First-principles data

DFT (r2SCAN) run on Li4Al3NbO8 (P63/mmc) finished: energy of formation = -2.9 eV per atom